First-principles data

- Mo-Pt-Ni compound MoPtNi2 [I4/mmm, No. 139], neutral platinum monovacancy, 32-site supercell: HSE06 N(E) within ~0.4 eV of E_F 0.553 states/eV per atom
- palladium copper oxide (PdCuO2) [R-3m, No. 166]: optPBE-vdW N(E) within ~0.4 eV of E_F 0.775 states/eV per atom
- Hf2MnIr [Fm-3m]: PBEsol N(E) within ~0.4 eV of E_F 0.368 states/eV per atom
- NiCu2Al2 [R-3m]: r2SCAN N(E) within ~0.4 eV of E_F 0.548 states/eV per atom